DFT results

Crystal & Space group & Theory & Result \\
\hline
Ca(NH2)2 & I41/amd & r2SCAN+rVV10 & volume 9.6 Å³ per atom \\
lanthanum molybdenum oxide LaMoO3 & R-3c & r2SCAN+U & crystal density 7.01 g/cm3; decomposition energy ΔEd (compound minus competing phases) 27 meV per atom \\
Li4VO4F & Cc & DFT (r2SCAN) & total magnetic moment per atom 0.00 μB per atom \\
lithium nickel niobium oxide Li3Ni4NbO8 & C2/m & r2SCAN+U & crystal density 5.33 g/cm3; decomposition energy ΔEd (compound minus competing phases) 58 meV per atom \\